{"formula": "Sr2Mn2O4Se", "sg": "Pnma, #62", "xc": "r²SCAN", "mean on-site interatomic force constant (IFC) for Sr [N/m]": 108, "mean on-site interatomic force constant (IFC) for Mn [N/m]": 317, "mean on-site interatomic force constant (IFC) for O [N/m]": 199, "mean on-site interatomic force constant (IFC) for Se [N/m]": 60}
{"formula": "Fe9O10 (iron oxide)", "sg": "P-1, #2", "xc": "r²SCAN+U", "mean on-site interatomic force constant (IFC) for Fe [N/m]": 166, "mean on-site interatomic force constant (IFC) for O [N/m]": 152}
{"formula": "Ba-Bi compound Ba2Bi3", "sg": "Immm, #71", "xc": "r²SCAN+rVV10", "mean on-site interatomic force constant (IFC) for Ba [N/m]": 51, "mean on-site interatomic force constant (IFC) for Bi [N/m]": 48}
{"formula": "MgGeO3", "sg": "Pbca", "xc": "r²SCAN", "mean on-site interatomic force constant (IFC) for Mg [N/m]": 165, "mean on-site interatomic force constant (IFC) for Ge [N/m]": 597, "mean on-site interatomic force constant (IFC) for O [N/m]": 277}
{"formula": "hexagonal Eu2O3", "xc": "r²SCAN", "mean on-site interatomic force constant (IFC) for Eu [N/m]": 210, "mean on-site interatomic force constant (IFC) for O [N/m]": 127}
{"formula": "Cr2TiTe4 (chromium titanium telluride)", "sg": "C2/m, #12", "xc": "r²SCAN+rVV10", "mean on-site interatomic force constant (IFC) for Cr [N/m]": 115, "mean on-site interatomic force constant (IFC) for Ti [N/m]": 100, "mean on-site interatomic force constant (IFC) for Te [N/m]": 106}
{"formula": "KNaLaNbO5", "sg": "P4/nmm, #129", "xc": "r²SCAN", "mean on-site interatomic force constant (IFC) for K [N/m]": 27, "mean on-site interatomic force constant (IFC) for Na [N/m]": 72, "mean on-site interatomic force constant (IFC) for La [N/m]": 193, "mean on-site interatomic force constant (IFC) for Nb [N/m]": 632, "mean on-site interatomic force constant (IFC) for O [N/m]": 185}
{"formula": "FeMo3S4 (iron molybdenum sulfide)", "sg": "P-1, #2", "xc": "r²SCAN", "mean on-site interatomic force constant (IFC) for Fe [N/m]": 87, "mean on-site interatomic force constant (IFC) for Mo [N/m]": 358, "mean on-site interatomic force constant (IFC) for S [N/m]": 166}
{"formula": "Sr3AlSb3 (strontium aluminum antimonide)", "sg": "Cmce, #64", "xc": "r²SCAN+rVV10", "mean on-site interatomic force constant (IFC) for Sr [N/m]": 56, "mean on-site interatomic force constant (IFC) for Al [N/m]": 122, "mean on-site interatomic force constant (IFC) for Sb [N/m]": 85}
{"formula": "LiYb2Cl5 (lithium ytterbium chloride)", "sg": "C2/c, #15", "xc": "r²SCAN", "mean on-site interatomic force constant (IFC) for Li [N/m]": 27, "mean on-site interatomic force constant (IFC) for Yb [N/m]": 74, "mean on-site interatomic force constant (IFC) for Cl [N/m]": 61}
{"formula": "Sr-Mg-Bi compound Sr2MgBi2", "sg": "Cmc21, #36", "xc": "r²SCAN+rVV10", "mean on-site interatomic force constant (IFC) for Sr [N/m]": 57, "mean on-site interatomic force constant (IFC) for Mg [N/m]": 63, "mean on-site interatomic force constant (IFC) for Bi [N/m]": 75}
{"formula": "RbAg2FeV2O8", "sg": "P-3", "xc": "r²SCAN+U", "mean on-site interatomic force constant (IFC) for Rb [N/m]": 40, "mean on-site interatomic force constant (IFC) for Ag [N/m]": 55, "mean on-site interatomic force constant (IFC) for Fe [N/m]": 205, "mean on-site interatomic force constant (IFC) for V [N/m]": 736, "mean on-site interatomic force constant (IFC) for O [N/m]": 221}